Simulation summary

formula; space group; system; functional; remark; computed bandgap [eV]; lab value
hexagonal TiSiC2; P63mc; at 5 GPa; GGA-PBE; -; 0.97; -
Co2Ge; P63/mmc; at 15 GPa; GGA-PBE; -; 0.00; Co2Ge (hexagonal, P63/mmc) at ambient pressure: band gap 0 eV (metallic, no gap)
hexagonal NbW3S8 (niobium tungsten sulfide); P-6m2; +2% uniaxial strain along [0001]; RPBE; -; 0.00; -
3C-AlN; -; -0.8% biaxial strain in the (001) plane; r²SCAN; -; 3.90; unstrained AlN (zincblende, F-43m): band gap 5.34 eV
monoclinic CdMnSeTe; Cm; +1.5% uniaxial strain along [100], other dimensions held; GGA-PBEsol; -; 0.34; -
monoclinic Ag-In compound AgIn; C2/m; +3% biaxial strain in the (001) plane; GGA-PBEsol; -; 0.00; -
rhombohedral Mg2SnGeO6; R3; +2% biaxial strain in the (11-20) plane, other dimensions held; HSE06@PBE; -; 3.40; -
trigonal WSnTe4 (tungsten tin telluride); P3m1; at 4.5 GPa; rev-vdW-DF2; -; 0.00; -
cubic CuCl (copper chloride); Fm-3m; -; r²SCAN; -; 0.92; CuCl (F-43m): band gap 3.4 eV (direct)
InGa2AlO6; R3; -1.5% biaxial strain in the (0001) plane; GGA-PBE; -; 2.60; -
orthorhombic Ba2InSbS5; Cmc21; on the lattice of Ba2InSbSe5; HSE06@PBE; -; 1.74; -
PbSnAs2; R3m; -; PBE+D3(BJ); doubtful: the gap is so narrow that the bands may be crossed or inverted; 0.14; -